DFT results

DFT (r2SCAN) predicts that La3PtGa5O14 (No. 150) has a dE_g/dP of 13.0 meV/GPa, a calculated band gap volume deformation potential of -1.84 eV, a calculated change in the smallest direct energy gap per unit volumetric strain of -2.04 eV and a bulk modulus of elasticity of 142 GPa. DFT (r2SCAN) gives CaVSeO6 (No. 163) a dE_g/dP of -2.2 meV/GPa, a calculated band gap volume deformation potential of 0.24 eV, a calculated change in the smallest direct energy gap per unit volumetric strain of 0.34 eV, a d ln M/d ln V of 0.17 and a bulk modulus of elasticity of 108 GPa. r2SCAN+rVV10 gives cesium hexachloroniobate(V) (CsNbCl6) (No. 15) a dE_g/dP of -33.4 meV/GPa, a calculated band gap volume deformation potential of 0.49 eV, a calculated change in the smallest direct energy gap per unit volumetric strain of 0.41 eV and a bulk modulus of elasticity of 14.8 GPa. r2SCAN+rVV10 predicts that Ba2WS5 (No. 107) has a dE_g/dP of -1.0 meV/GPa, a calculated band gap volume deformation potential of 0.04 eV, a calculated change in the smallest direct energy gap per unit volumetric strain of -0.48 eV and a bulk modulus of elasticity of 40.2 GPa. DFT (r2SCAN) gives Sr6Al7O16F (No. 122) a dE_g/dP of 19.5 meV/GPa, a calculated band gap volume deformation potential of -2.08 eV, a calculated change in the smallest direct energy gap per unit volumetric strain of -2.08 eV and a bulk modulus of elasticity of 106 GPa. DFT (r2SCAN) gives K2(HCO3)F·H2O (No. 11) a dE_g/dP of 156 meV/GPa, a calculated band gap volume deformation potential of -4.29 eV, a calculated change in the smallest direct energy gap per unit volumetric strain of -4.29 eV and a bulk modulus of elasticity of 27.5 GPa. DFT (r2SCAN) gives PrHo3S6 (No. 11) (remark: 4f levels left out) a dE_g/dP of -36.6 meV/GPa, a calculated band gap volume deformation potential of 2.87 eV, a calculated change in the smallest direct energy gap per unit volumetric strain of 2.87 eV and a bulk modulus of elasticity of 78.3 GPa. DFT (r2SCAN) gives α-potassium erbium tungstate (remark: 4f levels left out) a dE_g/dP of 3.4 meV/GPa, a calculated band gap volume deformation potential of -0.36 eV, a calculated change in the smallest direct energy gap per unit volumetric strain of 0.29 eV and a bulk modulus of elasticity of 105 GPa. r2SCAN+U gives SmCrO3 (Pnma) (remark: 4f levels left out; 4f moments left out) a dE_g/dP of 5.5 meV/GPa, a calculated band gap volume deformation potential of -1.11 eV, a calculated change in the smallest direct energy gap per unit volumetric strain of -1.42 eV, a d ln M/d ln V of 0.25 and a bulk modulus of elasticity of 200 GPa. DFT (r2SCAN) predicts that CsSc(HPO4)2 (No. 14) has a dE_g/dP of 66.9 meV/GPa, a calculated band gap volume deformation potential of -3.07 eV, a calculated change in the smallest direct energy gap per unit volumetric strain of -3.09 eV and a bulk modulus of elasticity of 46.0 GPa. DFT (r2SCAN) gives wolframite-type GaTaO4 (P2/c) a dE_g/dP of 18.3 meV/GPa, a calculated band gap volume deformation potential of -4.05 eV, a calculated change in the smallest direct energy gap per unit volumetric strain of -4.57 eV and a bulk modulus of elasticity of 221 GPa. DFT (r2SCAN) gives LaSb5O12 (No. 166) a dE_g/dP of 38.6 meV/GPa, a calculated band gap volume deformation potential of -3.50 eV, a calculated change in the smallest direct energy gap per unit volumetric strain of -4.37 eV and a bulk modulus of elasticity of 90.6 GPa. r2SCAN+U+rVV10 predicts that MgNiF6 (No. 166) has a dE_g/dP of -29.0 meV/GPa, a calculated band gap volume deformation potential of 0.48 eV, a calculated change in the smallest direct energy gap per unit volumetric strain of 0.30 eV and a bulk modulus of elasticity of 16.5 GPa. r2SCAN+U+rVV10 predicts that Rb3Ti2Cl9 (No. 36) has a dE_g/dP of -62.1 meV/GPa, a calculated band gap volume deformation potential of 1.12 eV, a calculated change in the smallest direct energy gap per unit volumetric strain of 1.12 eV, a d ln M/d ln V of 0.05 and a bulk modulus of elasticity of 18.0 GPa. DFT (r2SCAN) predicts that La2PdN2 (No. 139) has a dE_g/dP of 8.8 meV/GPa, a calculated band gap volume deformation potential of -1.02 eV, a calculated change in the smallest direct energy gap per unit volumetric strain of -1.02 eV and a bulk modulus of elasticity of 116 GPa. DFT (r2SCAN) predicts that Sr2Fe2As2N (No. 12) has a dE_g/dP of -36.1 meV/GPa, a calculated band gap volume deformation potential of 2.26 eV, a calculated change in the smallest direct energy gap per unit volumetric strain of 2.30 eV, a d ln M/d ln V of 0.42 and a bulk modulus of elasticity of 62.6 GPa.